Calculated properties

Within r²SCAN+U, RbCrMo2O8 (P-3m1) is found to have an effective mass of holes in the a–b plane of 3.3 m_0.